When an yttrium-for-vanadium substitution (Y_V) in monoclinic LuVO4 (lutetium orthovanadate) (space group C2/c, No. 15) (substitution level 1/4) is calculated with r2SCAN+D3(BJ)-ATM, the total spin magnetic moment of the cell is 2 μB and the largest atomic spin magnetic moment is 0.600 μB. When a hafnium-for-yttrium substitution (HfY) in cubic YRhZn4 (space group F-43m, No. 216) (substitution level 1/4) is calculated with mBEEF (remark: doubtful), the total spin magnetic moment of the cell is 0.332 μB and the largest atomic spin magnetic moment is 0.054 μB. We ran r2SCAN+rVV10 on a tungsten-for-copper substitution (WCu) in cubic CuBC4N4 (copper(I) tetracyanoborate) (space group P-43m, No. 215) (substitution level 1/4) and found that its total spin magnetic moment of the cell is 1 μB and its largest atomic spin magnetic moment is 0.139 μB. We ran GGA-PBEsol on a gallium-for-tungsten substitution (GaW) in monoclinic zinc tungstate (x_Ga = 12.5%) and found that its total spin magnetic moment of the cell is 3 μB and its largest atomic spin magnetic moment is 0.614 μB.